DFT results

Formula & Symmetry & System & Method & Remark & Result \\
\hline
SnTiO$_4$ & No. 65 & - & DD-RSH-CAM & - & calculated band-gap energy 4.42 eV \\
AlMnW & No. 107 & - & DFT-r2SCAN & - & volume 13.4 Å³ per atom \\
AlCuAu$_2$ & No. 123 & - & PET-OMAD-S (machine-learned potential) & without LO-TO splitting & highest-frequency Γ mode without LO–TO splitting 224 cm⁻¹ \\
Au$_2$Pd$_3$Sr & No. 191 & - & MS-B86bl & - & density of electronic states g(E) within roughly 0.2 eV on either side of the Fermi level 0.649 states/eV per atom \\
Sr2Y2AgAuSe6 & Amm2 & - & HISS & - & average electron effective mass 0.68 m_0 \\
YAgS2 & P3m1 & - & DFT-r2SCAN & - & average electron effective mass 0.93 m_0 \\
SnCaS$_2$ & No. 129 & initial symmetry P21/m & PET-OMat-S (machine-learned potential) & - & volume 24.4 Å³ per atom \\
AuCuSc$_2$C & No. 123 & pressurized to 4 GPa & HSE03 & - & volume 15.4 Å³ per atom \\
BiAuF$_4$ & No. 141 & - & r²SCAN+D4 & - & volume 15.4 Å³ per atom \\
Ni$_4$Fe & No. 71 & - & DFT-PBEsol & - & lowest zone-centre optic mode frequency (negative when imaginary) 122.6 cm⁻¹ \\
ordered Ba$_{0.5}$Sr$_{0.5}$ZrO$_3$ & No. 44 & - & DFT-PBEsol & - & calculated band-gap energy 3.51 eV \\
PtZrGe & No. 216 & - & DFT (LDA) & doubtful: it includes the strain energy of another functional's geometry & enthalpy of formation -1.04 eV per atom \\